Computed values

gaseous Mo(CO)2(N2)⁺, quartet, cation of: dicarbonyl(dinitrogen)molybdenum
functional: ωB97X-D3(BJ)
remark: a ground state's spin is unsure
max. Hirshfeld spin population per carbonyl ligand: 0.14
Hirshfeld spin population on the dinitrogen ligand: 0.06

gaseous W(CO)4(N2)⁺, doublet, cation of: tetracarbonyl(dinitrogen)tungsten
functional: ωB97X-D3(BJ)
max. Hirshfeld spin population per carbonyl ligand: 0.12
Hirshfeld spin population on the dinitrogen ligand: 0.04

gaseous Ni(CO)2(NMe3)⁺, doublet, cation of: dicarbonyl(trimethylamine)nickel
functional: ωB97X-D3(BJ)
max. Hirshfeld spin population per carbonyl ligand: 0.03
Hirshfeld spin population on the trimethylamine ligand: 0.05

gaseous Ru(CO)3(NH3)⁺, doublet, cation of: amminetricarbonylruthenium
functional: ωB97X-D3(BJ)
max. Hirshfeld spin population per carbonyl ligand: 0.01
Hirshfeld spin population on coordinated ammonia: 0.01